DFT results

hexagonal WTa3S8 in P-6m2, hexagonal by PET-OMAD-S (machine-learned potential) (remark: doubtful: it includes the strain energy of another functional's geometry) -> formation energy per atom -1.06 eV per atom